First-principles data

Formula	Space group	System	Theory	Calculated VBM–CBM gap [eV]	expt.
RhAgIr6	P4/mmm	-	HSE12s	0.0	-
Cs2VBr4I2	I4/mmm	-	vdW-DF-C09	0.0	-
Pb3CdSeTe3	Cm	-	hybrid DFT (HSE06)	1.0	-
Mg3PbZn2S6	P1	on the lattice of Mg3HgZn2S6	hybrid DFT (HSE06)	2.5	-
ZnSnAsP	I2_12_12_1	+3.6% uniaxial strain along [100], other dimensions held	hybrid DFT (HSE06)	0.9	-
PdCo2Pt5Ni2	P2/m	-2% uniaxial strain along [100]	DFT (r2SCAN)	0.0	-
ordered RbMg0.5Cd0.5F3	Fm-3m	-2% biaxial strain in the (001) plane	PBEsol+D3	5.1	-
TaV5O12	C2/m	-	DFT-PBEsol	0.0	-
NiTlSe	C2/m	on the lattice of PtTlSe	DFT-PBEsol	0.0	-
Cu2MnGa	Fm-3m	spins parallel	DFT-PBEsol	0.0	-
In5AlP6	Pm	+0.75% biaxial strain in the (010) plane	PBE0-1/3	2.8	-
C11H6ClO3P	P-1	at 1.5 GPa	HSE06+D3(BJ)	3.2	-
MnNi2Co3	C2/m	-	HISS	0.0	-
MgPb3Se2Te2	Cmm2	-	mBJ	1.1	-
Ti4NbW3Cu4	P-1	at 5 GPa	HSE12s	0.0	-
melilite-type Sr2MnGe2OS6	-	no spin	AM05	0.0	Sr2MnGe2OS6 (tetragonal, P-421m): band gap 3.51 eV
rock-salt GaTe	Fm-3m	+1.5% uniaxial strain along [001], other dimensions held	OFR2	0.0	unstrained GaTe (layered, C2/m): band gap 1.66 eV (300 K)
Mg2Cd2Zn3S7	Cm	-	GW (G₀W₀@r2SCAN)	3.4	-
Si3N	Cmmm	at 4.5 GPa	HSEsol	0.0	-
Ca2PbBiO6	R3	-	DFT (r2SCAN)	0.0	-
Li2ZnGeS4	C2	-	DFT (LDA)	2.6	Li2ZnGeS4 (α, orthorhombic): band gap 4.07 eV
C6H14AuN4O12	P-1	-	HSE06+D3(BJ)	0.0	-
tetragonal SrSnO3	I4/mcm	at 3 GPa	DD-r2SCANH	4.7	SrSnO3 (perovskite, Pnma) at ambient pressure: optical gap 4.06 eV
ordered SrSn0.75Si0.25	Pmm2	-3% uniaxial strain along [001]	DFT (LDA)	0.0	-